DFT results

TaNb2BiO10 in Amm2
functional: DFT-PBEsol
calculated maximum gap around the Fermi energy: 1.140 eV
calculated gap between the highest occupied and lowest unoccupied levels: 1.140 eV